Q: What does ωB97X-D3(BJ) give for gaseous AlMe (name: methylaluminium)?
A: The net atomic charge of aluminum in the Hirshfeld scheme is 0.24 e and the total Hirshfeld charge of the methyl group is -0.24 e.

Q: What does transition-state theory on optB88-vdW//r²SCAN+rVV10 give for tricarbonyl(trimethylenemethane)ruthenium adsorbed on a full inhibitor layer of benzoic acid (bound by PhCOOH + NH2* → C7H5O2* + NH3; 4.3 per nm²) on amorphous Si3N4 film surface with NH2 and NH site densities of 4.3 and 4.3 nm⁻², respectively (A = 1.16 nm² per cell) (remark: not checked against measurements; one patch of a glass that a learned potential made; the slab has a lower form; with estimated vibrations)?
A: The log10 of the rate coefficient for molecular desorption in s⁻¹ at 150 °C is 10.8, the log10 of the rate coefficient for molecular desorption in s⁻¹ at 250 °C is 12.1 and the log10 of the rate coefficient for molecular desorption in s⁻¹ at 350 °C is 13.0.

Q: What does ωB97M-V//ωB97X-D3(BJ) give for the gas-phase protolysis SiH2Cl2 + CH3OH → SiH2ClOCH3 + HCl?
A: The Δ_rH(298 K) is -16.3 kJ mol⁻¹, the Δ_rG(100 °C, 1 bar) is -13.4 kJ mol⁻¹, the Δ_rG(200 °C, 1 bar) is -12.3 kJ mol⁻¹, the Δ_rG(300 °C, 1 bar) is -11.3 kJ mol⁻¹ and the Δ_rG(400 °C, 1 bar) is -10.3 kJ mol⁻¹.

Q: What does ωB97M-V//ωB97X-D3(BJ) give for the gas-phase ion-pair formation e⁻ + SiMe(OEt)3 → Si(OEt)3⁺ + CH3⁻ + e⁻ (remark: not checked against measurements)?
A: The thermodynamic energy threshold E_thr at 0 K is 9.87 eV.

Task: estimate the ωB97X-D3(BJ) result for the gas-phase ligand exchange MoOF4 + AlCl3 → MoOClF3 + AlCl2F.
Answer: ΔS of reaction at 1 bar and 298 K 20.0 J/(mol K) and ΔZPE of reaction -0.1 kJ mol⁻¹

Q: What does optB86b-vdW give for an antiparallel bilayer of MoS2 in AbA BaB stacking (sites lettered from the bottom, anions in capitals) (remark: not checked against measurements; sensitive to the choice of valence shells)?
A: The perpendicular distance between facing atomic planes of neighbouring layers is 3.059 Å.

Q: What does r²SCAN ΔSCF on r²SCAN+rVV10 geometries give for a Cl atom (bonded to Hf; accepting an H bond from O; one of 4 alike) of intact adsorbed HfCl4 on MgO with a hydroxylated (111) face carrying bridging OH at an areal density of 13.1 nm⁻² (1.09 nm⁻² coverage) (remark: its lab check passed, but had no case like this)?
A: The E_B(Cl 2p3/2) (adsorbate-free surface E_vac = 0, calibrated to one experimental line) is 200.68 eV.

Task: estimate the rev-vdW-DF2 on r²SCAN+rVV10 geometries result for one NO molecule in OSG (SiCOH) with one methyl group per three Si atoms (modeled as Si30C10O55H30) (at the minimum-energy site of one simulation cell, centre 2.87 Å from the closest atom of the guest-free glass, closest contact O···H = 2.79 Å) (remark: not checked against measurements; the glass is a bond-switching model; the search can miss sites where the gas takes an electron or reacts).
Answer: solution energy E_sol (gas-phase reference, negative = bound) -0.26 eV

Q: What does PBEsol + Boltzmann transport with a constant mean free path give for MnP-type NiSi (Pnma) (r2SCAN structure, axes b < a < c) (remark: the same calculation in r2SCAN missed its lab check)?
A: The initial slope dρ_H/dB of the ordinary Hall resistivity for B ∥ a at 295 K (negative if electron-like) is 0.710 ×10⁻¹⁰ m³/C, the weak-field ordinary Hall coefficient at 295 K with the magnetic field along the b axis is -3.75 ×10⁻¹⁰ m³/C, the R_H (ordinary, B → 0, B ∥ c, T = 295 K, negative if electron-like) is 0.398 ×10⁻¹⁰ m³/C and the 295 K ordinary Hall coeff. (low field, avg. over directions, − for electrons, + for holes) is -0.881 ×10⁻¹⁰ m³/C.

Task: estimate the r²SCAN-D4//PBE0-D3(BJ) result for the gas-phase reaction W(CO)5(PF3) → W(CO)5 + PF3 (remark: this method missed its lab check).
Answer: bond dissociation enthalpy (BDE) at 298 K 178.7 kJ mol⁻¹

Q: What does PBEsol + Kubo-Greenwood give for randomly placed interstitial O atoms in Ti (P63/mmc) (12.0 per 100 lattice sites, atoms at rest, averaged over directions) (remark: not checked against measurements)?
A: The electrical resistivity in the T → 0 limit is 107 micro-ohm cm and the concentration-normalised residual resistivity of the defects is 8.9 μΩ cm per % of sites.

Q: What does LAK on r²SCAN geometries give for a Zn atom (bonded to 4 O; 3.23 Å from the defect) at interstitial H (charge +1; as a hydroxyl; nearest metals Ga at 2.5 Å, Zn at 2.5 Å, Zn at 2.6 Å, Zn at 2.7 Å and In at 2.8 Å) in amorphous In-Ga-Zn oxide (In:Ga:Zn = 1:1:4) (remark: such values missed their lab check; a learned potential made the glass)?
A: The C_Q(⁶⁷Zn) is -21.1 MHz.

Task: estimate the ωB97M-V//ωB97X-D3(BJ) result for the gas-phase dissociation BCl2(acac)⁺ → BCl(acac) + Cl⁺ (acac: acetylacetonato) (remark: not checked against measurements).
Answer: fragmentation energy at 0 K 7.09 eV

Task: estimate the LAK on r²SCAN geometries result for an O atom (bonded to 3 In and 1 Zn; 2.26 Å from the defect) at an O vacancy holding one H (charge -1; as H on metal; the missing O was bonded to 3 In and 1 Ga; nearest metals Ga at 1.6 Å, In at 2.2 Å, In at 2.4 Å, In at 2.5 Å and Ga at 3.4 Å) in amorphous InGaZnO_x (In/Ga/Zn molar ratio 2/1/2) (remark: such values missed their lab check; a learned potential made the glass; it may ionize in a larger cell; metals trap two of the electrons, and in HSE06 such forms are almost never as stable as charge +1; includes a lasting rearrangement of the glass).
Answer: ¹⁷O NMR quadrupolar coupling parameter C_Q 2.99 MHz

Q: What does r²SCAN+rVV10 give for fluorinated monoclinic HfO2(001), with 7.6 bridging F per nm², after adsorbing 1.9 HF per nm² (surface area of 1.05 nm² per cell) (remark: the starting surface has a lower form)?
A: The valence band maximum of the slab relative to vacuum is -8.26 eV and the conduction band minimum of the slab relative to vacuum is -3.54 eV.

Task: estimate the PBEsol result for the 64-degree asymmetric boundary where the (7 -5 10) face of one C11b WSi2 grain meets the (3 -1 22) face of another (remark: not checked against measurements; a lower structure may exist).
Answer: γ_GB 2.4 J/m²

Q: What does HSE06 give for Co at an interstitial site (Co_i) in sapphire (alumina) (total spin moment of 0 μB in the +3 charge state and 1 μB in the +2 charge state, with a metastable structure in the +2 charge state)?
A: The transition level ε(3+/2+) measured from the VBM is 2.21 eV and the transition level ε(3+/2+) measured down from the CBM is 5.91 eV.

Q: What does r²SCAN+rVV10 give for a ferroelectric Pca2_1 HfO2(111) film sandwiched between Ru(0001) electrodes under short-circuit conditions (film thickness: 4 cation planes, electrodes: hcp Ru strained to the film, interfaces: abrupt, single domain, P reference: cubic fluorite) (remark: not checked against measurements)?
A: The second in-plane principal strain ε_2 of the electrode lattice-matched to the film (tension positive) is -0.5 % and the electrode ε_1 (higher principal value, matched to film, tensile +) is 2.1 %.

Task: estimate the rev-vdW-DF2 result for TiCl3 adsorbed on TiN(100) exposing both N and Ti atoms.
Answer: change in zero-point vibrational energy (ZPVE) upon adsorption 0.04 eV, q_ads (Bader) -0.42 e, work function change upon adsorption at one adsorbate per 1.07 nm² 0.87 eV and wavenumber of the stiffest harmonic adsorbate mode 377 cm-1

Q: What does ωB97M-V/SMD//B3LYP-D4 give for aqueous acidic Si–N hydrolysis in a silicon nitride cluster model (ring Si(NH2)2NH(SiH2NH), site Si(NH2)2-NH, acid H3O⁺) (explicit solvation by 3 further H2O, 1 mol/L etchant, second pathway other than the lowest identified, proceeding associatively) (remark: this method missed its lab check; a structure keeps a stray imaginary mode; ωB97M-V's Si-N barriers are far below those from measured etch rates)?
A: The overall free-energy barrier ΔG‡ (25 °C, largest climb from the reactants or any earlier minimum) is 14.9 kJ mol⁻¹.

Q: What does r²SCAN+rVV10//rev-vdW-DF2 give for the reaction HI* → H* + I* on Si-terminated PtSi(011) (axes b < a < c) (remark: not checked against measurements)?
A: The reaction energy for separately adsorbed reactants and products is -2.30 eV.

Task: estimate the transition-state theory on optB88-vdW//r²SCAN+rVV10 (no better than guessing on published processes) result for the initial uptake of bis(cyclopentadienyl)dimethylhafnium after the inhibitor bis(dimethylamino)dimethylsilane (100 Pa; a full layer wherever it stays) on clean W(110) vs. a-Si3N4, σ(NH2) = 4.3 nm⁻², σ(NH) = 4.3 nm⁻² (at 10 Pa precursor) (remark: r2SCAN+rVV10 missed its lab check on sticking probabilities; first steps on ideal surfaces, not a film's selectivity; one patch of a glass that a learned potential made; the limits are for a further step that takes 1 s or no time; the slab has a lower form; this approach missed its lab check on selectivity; uptake on W(110) is rough).
Answer: minimum log10 ratio of the uptake rate on W(110) to that on Si3N4 at 150 °C -21.2, minimum log10 ratio of the uptake rate on W(110) to that on Si3N4 at 250 °C -19.7, minimum log10 ratio of the uptake rate on W(110) to that on Si3N4 at 350 °C -18.7, upper bound on log10 of the uptake-rate ratio, W(110) to Si3N4, at 150 °C -14.9, upper bound on log10 of the uptake-rate ratio, W(110) to Si3N4, at 250 °C -12.2 and upper bound on log10 of the uptake-rate ratio, W(110) to Si3N4, at 350 °C -10.4

Q: What does r²SCAN+rVV10 give for a shorted MIM capacitor with a wurtzite Al0.75Sc0.25N(0001) dielectric and W(110) electrodes (single-domain ordered alloy film of 8 cation planes, less abundant cation in zigzag chains, atomically sharp contacts to bcc tungsten strained to the film) (remark: not checked against measurements)?
A: The average out-of-plane polar displacement of cations relative to anions in the bulk is 0.55 Å.

Task: estimate the RPBE//rev-vdW-DF2 result for the decomposition of surface-bound CH3NH2 to surface-bound CH3 and NH2 on silicon-terminated tetragonal MoSi2(112).
Answer: activation energy from the adsorbed reactant 1.73 eV and transition-state energy referenced to the vapour-phase reactant 1.00 eV